DFT results

- trigonal Ag2ScInO4 (space group P-3m1, no. 164), p-type carriers: HSE06 + spin-orbit coupling thermopower at 300 K for a doping level of 1e+18 cm⁻³ 709 μV/K, thermopower at 300 K for a doping level of 1e+19 cm⁻³ 511 μV/K, thermopower at 300 K for a doping level of 1e+20 cm⁻³ 314 μV/K, thermopower at 300 K for a doping level of 1e+21 cm⁻³ 132 μV/K
- tetragonal LaYZn2As2O2 (space group P4mm, no. 99), electron carriers: r2SCAN + spin-orbit coupling thermopower at 300 K for a doping level of 1e+18 cm⁻³ -359 μV/K, thermopower at 300 K for a doping level of 1e+19 cm⁻³ -174 μV/K, thermopower at 300 K for a doping level of 1e+20 cm⁻³ -59 μV/K, thermopower at 300 K for a doping level of 1e+21 cm⁻³ -38 μV/K
- olivine LiScGeO4, electron carriers: r2SCAN + spin-orbit coupling thermopower at 300 K for a doping level of 1e+18 cm⁻³ -434 μV/K, thermopower at 300 K for a doping level of 1e+19 cm⁻³ -242 μV/K, thermopower at 300 K for a doping level of 1e+20 cm⁻³ -86 μV/K, thermopower at 300 K for a doping level of 1e+21 cm⁻³ -33 μV/K
- TlNdS2 (space group R-3m), electrons: r2SCAN + spin-orbit coupling thermopower at 300 K for a doping level of 1e+18 cm⁻³ -644 μV/K, thermopower at 300 K for a doping level of 1e+19 cm⁻³ -446 μV/K, thermopower at 300 K for a doping level of 1e+20 cm⁻³ -253 μV/K, thermopower at 300 K for a doping level of 1e+21 cm⁻³ -84 μV/K
- olivine-type LiScSiO4, p-type carriers: HSE06 + spin-orbit coupling thermopower at 300 K for a doping level of 1e+18 cm⁻³ 757 μV/K, thermopower at 300 K for a doping level of 1e+19 cm⁻³ 559 μV/K, thermopower at 300 K for a doping level of 1e+20 cm⁻³ 361 μV/K, thermopower at 300 K for a doping level of 1e+21 cm⁻³ 163 μV/K
- tetragonal CuGaGeS4 (space group I-4, no. 82), p-type carriers: r2SCAN + spin-orbit coupling thermopower at 300 K for a doping level of 1e+18 cm⁻³ 709 μV/K, thermopower at 300 K for a doping level of 1e+19 cm⁻³ 511 μV/K, thermopower at 300 K for a doping level of 1e+20 cm⁻³ 316 μV/K, thermopower at 300 K for a doping level of 1e+21 cm⁻³ 142 μV/K
- SrCa(CO3)2 (space group Pmc21), electrons: HSE06 + spin-orbit coupling thermopower at 300 K for a doping level of 1e+18 cm⁻³ -494 μV/K, thermopower at 300 K for a doping level of 1e+19 cm⁻³ -299 μV/K, thermopower at 300 K for a doping level of 1e+20 cm⁻³ -124 μV/K, thermopower at 300 K for a doping level of 1e+21 cm⁻³ -49 μV/K
- rhombohedral RbHoS2 (space group R-3m, no. 166), p-type carriers: HSE06 thermopower at 300 K for a doping level of 1e+18 cm⁻³ 564 μV/K, thermopower at 300 K for a doping level of 1e+19 cm⁻³ 367 μV/K, thermopower at 300 K for a doping level of 1e+20 cm⁻³ 182 μV/K, thermopower at 300 K for a doping level of 1e+21 cm⁻³ 41 μV/K
- β-SeO2 (space group Pmc21), electrons: HSE06 + spin-orbit coupling thermopower at 300 K for a doping level of 1e+18 cm⁻³ -618 μV/K, thermopower at 300 K for a doping level of 1e+19 cm⁻³ -421 μV/K, thermopower at 300 K for a doping level of 1e+20 cm⁻³ -228 μV/K, thermopower at 300 K for a doping level of 1e+21 cm⁻³ -72 μV/K
- orthorhombic SrMgF4 (space group Cmc2_1, no. 36), electron carriers: HSE06 + spin-orbit coupling thermopower at 300 K for a doping level of 1e+18 cm⁻³ -418 μV/K, thermopower at 300 K for a doping level of 1e+19 cm⁻³ -226 μV/K, thermopower at 300 K for a doping level of 1e+20 cm⁻³ -76 μV/K
- orthorhombic K(NH3)2NH2 (space group C222_1, no. 20), p-type carriers: HSE06 + spin-orbit coupling thermopower at 300 K for a doping level of 1e+18 cm⁻³ 755 μV/K, thermopower at 300 K for a doping level of 1e+19 cm⁻³ 557 μV/K, thermopower at 300 K for a doping level of 1e+20 cm⁻³ 358 μV/K, thermopower at 300 K for a doping level of 1e+21 cm⁻³ 161 μV/K
- monoclinic LiSrB3S6 (space group Cc, no. 9), electron carriers: HSE06 + spin-orbit coupling thermopower at 300 K for a doping level of 1e+18 cm⁻³ -692 μV/K, thermopower at 300 K for a doping level of 1e+19 cm⁻³ -494 μV/K, thermopower at 300 K for a doping level of 1e+20 cm⁻³ -295 μV/K, thermopower at 300 K for a doping level of 1e+21 cm⁻³ -95 μV/K